Calculated properties

Compound, Space group, Theory, Bulk modulus B0 [GPa]
Pb5Si3, Pm, MACE-MPA-0 (machine-learned potential), 44